Simulation summary

Task: estimate the HSE06 result for an O substitutional on N in wurtzite aluminum nitride in P6$_3$mc.
Answer: HSE06 donor charge transition level below the conduction band minimum 0.47 eV, E$_A$ − E$_{VBM}$ of the defect (HSE06) 5.13 eV and HSE06 ionization energy of the deepest defect level, measured from the nearer band edge 0.47 eV